DFT results

free-standing (111) slab of nonpolar orthorhombic (Pbcn) HfO₂ with 5 cation layers, hkl in the 4.9 × 5.7 × 5.2 Å cell setting, 1 HF/48 Å² adsorbed on each face | r2SCAN+rVV10 (remark: not checked against measurements; sensitive to the arrangement of H) | unsigned vacuum potential jump ΔV_vac between opposite faces 0.00 eV | change in ionization potential relative to the bare film (from the bulk VBM, averaged over both surfaces) 0.18 eV